Calculated properties

1. ordered Mg0.5Zn0.5In in P4/mmm: r2SCAN unscreened plasma energy of the conduction electrons 9.88 eV, lowest principal unscreened plasma frequency 9.48 eV, lowest plasmon frequency 11.51 eV, LSPR quality factor −ε′/ε″ (λ = 633 nm) 2.4, αs (opaque sample) 12 %, visible light transmission (VLT) through a 10 nm film 14 %
2. LaPd2P2 in P4/nmm: r2SCAN unscreened plasma energy of the conduction electrons 3.85 eV, lowest principal unscreened plasma frequency 2.65 eV, lowest plasmon frequency 16.27 eV, αs (opaque sample) 47 %, visible light transmission (VLT) through a 10 nm film 33 %, spectral extent of optical hyperbolicity 0.00 eV
3. PdPtSi2 in P21/m: r2SCAN unscreened plasma energy of the conduction electrons 4.98 eV, lowest principal unscreened plasma frequency 4.34 eV, lowest plasmon frequency 20.06 eV, αs (opaque sample) 48 %, visible light transmission (VLT) through a 10 nm film 29 %, spectral extent of optical hyperbolicity 0.00 eV
4. Sc6NiPt5 in Cmmm: r2SCAN unscreened plasma energy of the conduction electrons 6.26 eV, lowest principal unscreened plasma frequency 6.18 eV, lowest plasmon frequency 12.31 eV, LSPR quality factor −ε′/ε″ (λ = 633 nm) 0.74, αs (opaque sample) 36 %, visible light transmission (VLT) through a 10 nm film 52 %
5. Sc2ZrRu2 in Cmmm: r2SCAN unscreened plasma energy of the conduction electrons 4.06 eV, lowest principal unscreened plasma frequency 3.70 eV, lowest plasmon frequency 11.82 eV, LSPR quality factor −ε′/ε″ (λ = 633 nm) 0.01, αs (opaque sample) 47 %, visible light transmission (VLT) through a 10 nm film 26 %
6. Ag5Al4 in P-1: r2SCAN unscreened plasma energy of the conduction electrons 6.03 eV, lowest principal unscreened plasma frequency 5.79 eV, lowest plasmon frequency 11.73 eV, LSPR quality factor −ε′/ε″ (λ = 633 nm) 0.49, αs (opaque sample) 29 %, visible light transmission (VLT) through a 10 nm film 14 %
7. TaCu4Zn5 in P4/mmm: r2SCAN unscreened plasma energy of the conduction electrons 6.61 eV, lowest principal unscreened plasma frequency 4.85 eV, lowest plasmon frequency 15.19 eV, LSPR quality factor −ε′/ε″ (λ = 633 nm) 1.1, αs (opaque sample) 28 %, visible light transmission (VLT) through a 10 nm film 38 %
8. Ta2Ru3Pt2 in C2/m: r2SCAN unscreened plasma energy of the conduction electrons 4.10 eV, lowest principal unscreened plasma frequency 3.52 eV, lowest plasmon frequency 13.45 eV, αs (opaque sample) 36 %, visible light transmission (VLT) through a 10 nm film 15 %, spectral extent of optical hyperbolicity 0.00 eV
9. BaPdPtGa5 in Imm2: r2SCAN unscreened plasma energy of the conduction electrons 4.81 eV, lowest principal unscreened plasma frequency 3.95 eV, lowest plasmon frequency 12.64 eV, LSPR quality factor −ε′/ε″ (λ = 633 nm) 0.49, αs (opaque sample) 35 %, visible light transmission (VLT) through a 10 nm film 25 %
10. Sb4PTe7 in P-3m1: r²SCAN+rVV10 unscreened plasma energy of the conduction electrons 2.00 eV, lowest principal unscreened plasma frequency 1.29 eV, lowest plasmon frequency 16.80 eV, LSPR quality factor −ε′/ε″ (λ = 633 nm) 0.43, αs (opaque sample) 27 %, visible light transmission (VLT) through a 10 nm film 9 %
11. LaIr2SnSb in P4/nmm: r2SCAN unscreened plasma energy of the conduction electrons 3.62 eV, lowest principal unscreened plasma frequency 2.65 eV, lowest plasmon frequency 15.69 eV, αs (opaque sample) 49 %, visible light transmission (VLT) through a 10 nm film 33 %, spectral extent of optical hyperbolicity 0.00 eV
12. CaPt2Al3 in C2/m: r2SCAN unscreened plasma energy of the conduction electrons 4.20 eV, lowest principal unscreened plasma frequency 2.76 eV, lowest plasmon frequency 15.31 eV, LSPR quality factor −ε′/ε″ (λ = 633 nm) 1.2, αs (opaque sample) 29 %, visible light transmission (VLT) through a 10 nm film 39 %
13. La5In3O in I4/mcm: r2SCAN unscreened plasma energy of the conduction electrons 1.36 eV, lowest principal unscreened plasma frequency 1.21 eV, lowest plasmon frequency 11.49 eV, LSPR quality factor −ε′/ε″ (λ = 633 nm) 0.13, αs (opaque sample) 46 %, visible light transmission (VLT) through a 10 nm film 33 %
14. Sr2MgAu3Al4 in P-4m2: r2SCAN unscreened plasma energy of the conduction electrons 4.94 eV, lowest principal unscreened plasma frequency 3.60 eV, lowest plasmon frequency 12.30 eV, LSPR quality factor −ε′/ε″ (λ = 633 nm) 0.65, αs (opaque sample) 34 %, visible light transmission (VLT) through a 10 nm film 34 %
15. Ta2Pd3Pt4 in C2/m: r2SCAN unscreened plasma energy of the conduction electrons 3.51 eV, lowest principal unscreened plasma frequency 2.97 eV, αs (opaque sample) 43 %, visible light transmission (VLT) through a 10 nm film 16 %, spectral extent of optical hyperbolicity 0.00 eV, mean imaginary part of the interband dielectric function from 800 to 2500 nm 35
16. NbMo14Al in Cmmm: r2SCAN unscreened plasma energy of the conduction electrons 4.78 eV, lowest principal unscreened plasma frequency 4.16 eV, lowest plasmon frequency 11.76 eV, LSPR quality factor −ε′/ε″ (λ = 633 nm) 0.09, αs (opaque sample) 34 %, visible light transmission (VLT) through a 10 nm film 15 %
17. MnCu4Ga in Cmmm: r2SCAN unscreened plasma energy of the conduction electrons 6.85 eV, lowest principal unscreened plasma frequency 6.34 eV, lowest plasmon frequency 14.28 eV, LSPR quality factor −ε′/ε″ (λ = 633 nm) 0.57, αs (opaque sample) 34 %, visible light transmission (VLT) through a 10 nm film 34 %
18. TmPtP in P-6m2: r2SCAN unscreened plasma energy of the conduction electrons 4.47 eV, lowest principal unscreened plasma frequency 4.40 eV, lowest plasmon frequency 16.56 eV, αs (opaque sample) 53 %, visible light transmission (VLT) through a 10 nm film 35 %, spectral extent of optical hyperbolicity 0.00 eV
19. La2RhPdAu in P21/m: r2SCAN unscreened plasma energy of the conduction electrons 2.95 eV, lowest principal unscreened plasma frequency 2.62 eV, lowest plasmon frequency 10.96 eV, αs (opaque sample) 47 %, visible light transmission (VLT) through a 10 nm film 26 %, spectral extent of optical hyperbolicity 0.00 eV
20. TlSe-type InGaSe2 in I4/mcm: r²SCAN+rVV10 unscreened plasma energy of the conduction electrons 1.68 eV, lowest principal unscreened plasma frequency 1.34 eV, lowest plasmon frequency 14.64 eV, αs (opaque sample) 68 %, visible light transmission (VLT) through a 10 nm film 54 %, spectral extent of optical hyperbolicity 0.00 eV
21. YNi4Au in F-43m: r2SCAN unscreened plasma energy of the conduction electrons 3.24 eV, LSPR quality factor −ε′/ε″ (λ = 633 nm) 0.43, αs (opaque sample) 37 %, visible light transmission (VLT) through a 10 nm film 22 %, mean imaginary part of the interband dielectric function from 800 to 2500 nm 47
22. Zr2TiPd3 in Cmmm: r2SCAN unscreened plasma energy of the conduction electrons 3.91 eV, lowest principal unscreened plasma frequency 3.07 eV, lowest plasmon frequency 11.69 eV, LSPR quality factor −ε′/ε″ (λ = 633 nm) 0.40, αs (opaque sample) 40 %, visible light transmission (VLT) through a 10 nm film 35 %
23. NbAu3 in P4/mmm: r2SCAN unscreened plasma energy of the conduction electrons 6.29 eV, lowest principal unscreened plasma frequency 4.51 eV, lowest plasmon frequency 11.54 eV, LSPR quality factor −ε′/ε″ (λ = 633 nm) 0.44, αs (opaque sample) 34 %, visible light transmission (VLT) through a 10 nm film 29 %
24. Sr2PdZn3Ge4 in P-4m2: r2SCAN unscreened plasma energy of the conduction electrons 4.91 eV, lowest principal unscreened plasma frequency 3.21 eV, lowest plasmon frequency 13.61 eV, LSPR quality factor −ε′/ε″ (λ = 633 nm) 0.11, αs (opaque sample) 37 %, visible light transmission (VLT) through a 10 nm film 37 %
25. Y4IrZn3 in P4/mmm: r2SCAN unscreened plasma energy of the conduction electrons 4.27 eV, lowest principal unscreened plasma frequency 3.31 eV, lowest plasmon frequency 12.85 eV, LSPR quality factor −ε′/ε″ (λ = 633 nm) 0.22, αs (opaque sample) 45 %, visible light transmission (VLT) through a 10 nm film 34 %
26. NH4InI3 in Pmm2: r²SCAN+rVV10 unscreened plasma energy of the conduction electrons 2.93 eV, lowest principal unscreened plasma frequency 2.40 eV, lowest plasmon frequency 1.46 eV, interband absorption edge 2.28 eV, optical transparency window width ΔE above the plasmon 0.82 eV, αs (opaque sample) 70 %
27. CaY4S4 in C2/m: r2SCAN unscreened plasma energy of the conduction electrons 2.82 eV, lowest principal unscreened plasma frequency 2.45 eV, lowest plasmon frequency 12.66 eV, LSPR quality factor −ε′/ε″ (λ = 633 nm) 0.69, αs (opaque sample) 47 %, visible light transmission (VLT) through a 10 nm film 54 %
28. Zr5InSb3 in P63/mcm: r2SCAN unscreened plasma energy of the conduction electrons 2.32 eV, lowest principal unscreened plasma frequency 2.27 eV, lowest plasmon frequency 16.76 eV, LSPR quality factor −ε′/ε″ (λ = 633 nm) 0.07, αs (opaque sample) 44 %, visible light transmission (VLT) through a 10 nm film 27 %
29. GdAg6O8Cl in Fm-3m: r2SCAN unscreened plasma energy of the conduction electrons 2.26 eV, αs (opaque sample) 70 %, visible light transmission (VLT) through a 10 nm film 54 %, mean imaginary part of the interband dielectric function from 800 to 2500 nm 4.3
30. AlGe in Imm2: r2SCAN unscreened plasma energy of the conduction electrons 5.65 eV, lowest principal unscreened plasma frequency 1.85 eV, lowest plasmon frequency 15.20 eV, αs (opaque sample) 48 %, visible light transmission (VLT) through a 10 nm film 39 %, spectral extent of optical hyperbolicity 1.60 eV
31. Y2Ir5B4 in Fmmm: r2SCAN unscreened plasma energy of the conduction electrons 3.15 eV, lowest principal unscreened plasma frequency 2.70 eV, lowest plasmon frequency 17.38 eV, αs (opaque sample) 50 %, visible light transmission (VLT) through a 10 nm film 22 %, spectral extent of optical hyperbolicity 0.13 eV
32. Sc5MgPd4 in P4/mmm: r2SCAN unscreened plasma energy of the conduction electrons 5.30 eV, lowest principal unscreened plasma frequency 4.53 eV, lowest plasmon frequency 11.01 eV, LSPR quality factor −ε′/ε″ (λ = 633 nm) 0.74, αs (opaque sample) 39 %, visible light transmission (VLT) through a 10 nm film 53 %